Computed values

BiCuS (#1) (at 300 kelvin) was studied in r2SCAN, where its size of cubic forces relative to harmonic forces in per cent for classical thermal motion equals 28, its Γ_4ph as a percentage of Γ_total for heat-carrying phonons equals 25 and its percentage contribution of tunneling to thermal conductivity equals 11.
Within r2SCAN, AgZn2GaS4 (#121) (at 300 kelvin) is found to have a size of cubic forces relative to harmonic forces in per cent for classical thermal motion of 21, a Γ_4ph as a percentage of Γ_total for heat-carrying phonons of 24 and a percentage contribution of tunneling to thermal conductivity of 3.
Na5TaO5 (#15) (at 300 kelvin) was studied in r2SCAN, where its size of cubic forces relative to harmonic forces in per cent for classical thermal motion equals 19, its Γ_4ph as a percentage of Γ_total for heat-carrying phonons equals 8 and its percentage contribution of tunneling to thermal conductivity equals 15.
Within r2SCAN, pyrite-type SnO2 (Pa-3) (at 300 K) is found to have a size of cubic forces relative to harmonic forces in per cent for classical thermal motion of 13, a Γ_4ph as a percentage of Γ_total for heat-carrying phonons of 2 and a percentage contribution of tunneling to thermal conductivity of 2.
Within r2SCAN, MgScCrS4 (Imma) (at 600 K) is found to have a size of cubic forces relative to harmonic forces in per cent for classical thermal motion of 25, a Γ_4ph as a percentage of Γ_total for heat-carrying phonons of 12 and a percentage contribution of tunneling to thermal conductivity of 6.
Within r2SCAN+rVV10, CrSiSe3 (#148) (at 600 kelvin) is found to have a size of cubic forces relative to harmonic forces in per cent for classical thermal motion of 22, a Γ_4ph as a percentage of Γ_total for heat-carrying phonons of 7 and a percentage contribution of tunneling to thermal conductivity of 2.
Within r2SCAN+rVV10, NiGa2S4 (P-3m1) (at 600 K) is found to have a size of cubic forces relative to harmonic forces in per cent for classical thermal motion of 24, a Γ_4ph as a percentage of Γ_total for heat-carrying phonons of 10 and a percentage contribution of tunneling to thermal conductivity of 1.
Tm2CdS4 thiospinel (at 300 kelvin) was studied in r2SCAN, where its size of cubic forces relative to harmonic forces in per cent for classical thermal motion equals 20, its Γ_4ph as a percentage of Γ_total for heat-carrying phonons equals 10 and its percentage contribution of tunneling to thermal conductivity equals 3.
Within r2SCAN+rVV10, In2Se3 (Imm2) (at 600 K) is found to have a size of cubic forces relative to harmonic forces in per cent for classical thermal motion of 28, a Γ_4ph as a percentage of Γ_total for heat-carrying phonons of 37 and a percentage contribution of tunneling to thermal conductivity of 9.
SrHI (P4/nmm) (at 300 K) was studied in r2SCAN+rVV10, where its size of cubic forces relative to harmonic forces in per cent for classical thermal motion equals 21, its Γ_4ph as a percentage of Γ_total for heat-carrying phonons equals 10 and its percentage contribution of tunneling to thermal conductivity equals 3.
Within r2SCAN, 2H Cu3Al martensite (at 600 kelvin) is found to have a size of cubic forces relative to harmonic forces in per cent for classical thermal motion of 27, a Γ_4ph as a percentage of Γ_total for heat-carrying phonons of 16 and a percentage contribution of tunneling to thermal conductivity of 9.
Within r2SCAN+rVV10, TlTbP2Se6 (#4) (at 600 kelvin) is found to have a size of cubic forces relative to harmonic forces in per cent for classical thermal motion of 25, a Γ_4ph as a percentage of Γ_total for heat-carrying phonons of 16 and a percentage contribution of tunneling to thermal conductivity of 32.